compound & system & theory & remark & removal energy (at the easiest site found, with any ligands taken from the surface) [eV] \\
\hline
H-terminated Si(100)-(2×1), one H per dimer atom, after substituting Br for 5.1 H per nm² & removal of one surface atom as SiBr4(g), 1.18 nm^2 surface supercell & r2SCAN+rVV10 & not checked against measurements; an upper bound & 6.41 \\
H-covered Cu(100) at a coverage of 15.8 H atoms/nm², starting from the clean surface & removal of one surface atom as Cu(g), 1.01 nm^2 surface supercell & r2SCAN+rVV10 & not checked against measurements; a rebuilt layer, which a real surface needn't reach; an upper bound & 3.95 \\
F-covered Al(100) at a coverage of 9.4 F atoms/nm², starting from the clean surface & removal of one surface atom as AlF(g), 1.27 nm^2 surface supercell & r2SCAN+rVV10 & not checked against measurements; a rebuilt layer, which a real surface needn't reach; an upper bound & 2.88 \\
Si$_{0.5}$Ge$_{0.5}$(100)-2×1 with one H per dimer atom, post-adsorption of 0.8 HF/nm² & removal of one surface atom as GeH2(g), 1.23 nm^2 surface supercell & r2SCAN+rVV10 & not checked against measurements; a rebuilt layer, which a real surface needn't reach; an upper bound; one random arrangement of the alloy & 4.14 \\
initially bare m-HfO$_2$($\bar{1}$11) after substitution of 6.9 O/nm² by 2 Br per O removed & removal of one surface atom as HfBr4(g), 1.31 nm^2 surface supercell & rev-vdW-DF2//r2SCAN+rVV10 & not checked against measurements; a rebuilt layer, which a real surface needn't reach; an upper bound & 0.23 \\